First-principles data

Compound, Symmetry, Case, Theory, V/N [Å3/atom]
Ta2MoGe2Si4, C2, at 12 GPa, DFT (PBEsol), 13.7